r²SCAN gives cubic YScMgAg (F-43m) a CIE L* of 69, a CIELAB a* of 6, a CIELAB b* of -6 and a colour coordinate C* (CIELAB) of 8.